LaZnSbO in P4/nmm, (102) surface; r²SCAN; r2SCAN E_ads(H2, molecular): -0.09 eV
rutile PbO2(110) slab; r²SCAN; r2SCAN E_ads(H2, molecular): -0.10 eV
NaMo2O5 in P-1, (001) surface; r²SCAN; r2SCAN E_ads(H2, molecular): -0.07 eV
rock-salt TiN in Fm-3m, (100) surface; r²SCAN; r2SCAN E_ads(H2, molecular): -0.09 eV